Computed values

crystal	space group	theory	integrated infrared intensity per unit volume over the 1800–2500 cm⁻¹ region [km/mol per Å³]
HfC2N4	P21/c, #14	r2SCAN+rVV10	102.98